O₅RuTa(010) surface (space group Pbam) | r2SCAN | surface energy σ 0.75 J m-2
CuSi₂ (space group P3̄m1) | r2SCAN | enthalpy of formation 0.20 eV/atom